Computed values

[DFT-HSE06] GeMg2O4 (space group Fd-3m, no. 227): computed lowest direct band-gap energy E_dir = 5.282 eV, hole effective mass mh* harmonically averaged over directions = 0.933 mₑ [observed: GeMg2O4 (spinel, Fd-3m): optical gap = 5.1 eV (film, spectroscopic ellipsometry)]